{"compound": "SnIrCa", "space_group": "P31m, #157", "system": "neutral Ir-site vacancy (next to 3 Ca and 6 Sn), 27-atom simulation cell", "method": "rev-vdW-DF2", "electronic density of states near the Fermi level (within about 0.4 eV) [states/eV per atom]": 0.572}